Simulation summary

- surface reaction Rh(CH2CHCH2)(CO)2_ads → Rh(CH2CHCH2)(CO)_ads + CO_ads on Rh(111) with an O precoverage of 7.9 × 10¹⁴ atoms/cm², in-plane cell area 1.01 nm²: harmonic transition-state theory on rev-vdW-DF2 (remark: this method missed its lab check on clean surfaces' barriers; the saddle has no imaginary mode on a rigid slab; the layer rearranges into a higher form than its reference, and a lower one may exist; the search may have missed a lower arrangement of the layer; may be too fast, as any rise to the separated fragments isn't counted) log10 of the reaction probability per collision from the gas (300 °C, if the layer doesn't block it) 0.0
- AlI3 adsorbed on Al-terminated Al3Ti(110) precovered with 6.4 I per nm², 1.4 nm² cell: r2SCAN+rVV10//rev-vdW-DF2 (remark: the same calculation in rev-vdW-DF2 missed its lab check on clean surfaces; the layer rearranges into a higher form than its reference, and a lower one may exist; an adsorbed state may be short-lived; it may split as it lands; the layer has a lower arrangement that the search missed) adsorption energy (negative if bound) 0.78 eV, change in adsorption energy from the clean surface (positive if weaker) 3.25 eV